Computed values

crystal  symmetry  theory  result
Cs3Rb4KF8  R-3m  r²SCAN  average net Bader charge per Cs atom 0.89 e; average net Bader charge per Rb atom 0.88 e; average net Bader charge per K atom 0.89 e; average net Bader charge per F atom -0.89 e
Pr2Co6Al19  C2/m  r²SCAN  average net Bader charge per Pr atom 1.17 e; average net Bader charge per Co atom -4.21 e; average net Bader charge per Al atom 1.21 e
CsK2Mn(PO4)2  C2/m  r²SCAN+U  average net Bader charge per Cs atom 0.89 e; average net Bader charge per K atom 0.87 e; average net Bader charge per Mn atom 1.96 e; average net Bader charge per P atom 3.85 e; average net Bader charge per O atom -1.53 e
La4SiSbN  Cmcm  r²SCAN+rVV10  average net Bader charge per La atom 1.41 e; average net Bader charge per Si atom -2.04 e; average net Bader charge per Sb atom -1.84 e; average net Bader charge per N atom -1.77 e
SrSnTeSe  Pmm2  r²SCAN+rVV10  average net Bader charge per Sr atom 1.48 e; average net Bader charge per Sn atom 0.80 e; average net Bader charge per Te atom -1.20 e; average net Bader charge per Se atom -1.08 e
TiFeRhSn  F-43m  r²SCAN  average net Bader charge per Ti atom 1.38 e; average net Bader charge per Fe atom -0.25 e; average net Bader charge per Rh atom -1.24 e; average net Bader charge per Sn atom 0.11 e
CoMnFeS4  P4122  r²SCAN  average net Bader charge per Co atom 0.87 e; average net Bader charge per Mn atom 1.32 e; average net Bader charge per Fe atom 1.25 e; average net Bader charge per S atom -0.86 e
NiPt  Pmmn  r²SCAN  average net Bader charge per Ni atom 0.35 e; average net Bader charge per Pt atom -0.35 e